Simulation summary

Formula, Symmetry, Case, Theory, Remark, Energy of substitution [eV]
Zr5Si3, Fmmm, "W substituting for Zr (14-fold site), 1 in 20", LDA, doubtful: it includes the strain energy of another functional's geometry, 0.57
TiAl2, "Cmmm, no. 65", "Mn dopant on an Al site (site 1 of 3), 1-in-24 replacement", PBEsol, -, 0.64
YZrGe, I4/mmm, "As substituting for Ge, 1 in 10", r2SCAN, -, -1.05
Pd5AgSe, P4/mmm, "Mn substituting for Pd (12-fold site), 1 in 20", PBEsol, -, 0.19
Ga2Se2Te, I41md, "Cd substituting for Ga, 1 in 12", r2SCAN, -, 1.04
Fe13Ge3, "Pm-3m, no. 221", "Pt dopant on a Fe site (site 1 of 4), 1-in-26 replacement", GAM, doubtful: it includes the strain energy of another functional's geometry, 0.34
ordered Cd0.6Hg0.4Te, "Cm, no. 8", "P dopant on a Te site (site 2 of 5), 1-in-15 replacement", AM05, doubtful: it includes the strain energy of another functional's geometry, 0.99
Co2Al5, "P63/mmc, no. 194", "Ru dopant on an Al site (next to 6 Al and 6 Co), 1-in-20 replacement", HSE06, -, 1.13